Simulation summary

formula & symmetry & case & functional & result \\
\hline
Al2InP3 & No. 9 & Co-on-In substitution & r²SCAN with HSE06 band edges & PL FWHM (300 K, electron capture, initial charge 0) 0.23 eV \\
AgCuGeHgS4 & No. 82 & (103) surface, terminated by S over Ge and, on the other side, terminated by Ag over S & r²SCAN & mean specific surface energy 0.40 J m-2; mean direction-averaged surface stress (tensile positive) 0.3 N/m \\
L12 PdCu3 & Pm-3m & neutral Cu vacancy, Cu-rich & r²SCAN & unrelaxed defect formation energy 1.28 eV; net moment change 0.0 Bohr magnetons \\
As4Ca3Si2 & No. 14 & (141) surface, terminated by 3 Si over Si, from the bulk band edges & r²SCAN & ionization energy 4.34 eV \\